{"formula": "dissociation of adsorbed CH2C(CH2)NCH into adsorbed CH2C(CH2)N and CH on the Si-terminated CoSi2(111) surface", "xc": "rev-vdW-DF2", "remark": "not checked against measurements", "energy change of the surface reaction, each species adsorbed on its own [eV]": 0.17}
{"formula": "OH-terminated amorphous HfO2 (6.7 OH nm⁻²)", "case": "reaction [C2H5S]* + HfCl4 → Cl* + [C2H5S]HfCl3 at a full inhibitor layer of ethanethiol (bound by EtSH + OH* → C2H5S* + H2O; 3.3 per nm²), 1.19 nm² cell", "xc": "rev-vdW-DF2//r2SCAN+rVV10", "remark": "not checked against measurements; in the adsorbed product the ligand only bridges to the surface; one patch of a glass that a learned potential made", "reaction energy to the adsorbed products, relative to the separated reactants [eV]": -0.99}
{"formula": "BH3* → BH2* + H* on W(110)", "xc": "rev-vdW-DF2", "remark": "not checked against measurements", "energy change of the surface reaction, each species adsorbed on its own [eV]": -0.22}
{"formula": "SiH2F2* → SiH2F* + F* on Mo(111)", "xc": "rev-vdW-DF2", "remark": "not checked against measurements", "energy change of the surface reaction, each species adsorbed on its own [eV]": -1.13}